Within PBEsol ΔSCF on r2SCAN+rVV10 geometries, a Br atom (in a molecule with no bond to the surface; bonded to 3 F) of intact adsorbed BrF3 on α-cristobalite SiO2 (101) with silanol number α_OH = 4.9 nm⁻² (single silanols) (coverage 0.61 per nm²) (remark: its lab check passed, but had no case like this; less sure, as electrons probably drifted into a level that the hole pulls down) is found to have a core-level Br 3d5/2 binding energy (from the vacuum level of the adsorbate-free surface, calibrated to one measured line) of 80.26 eV.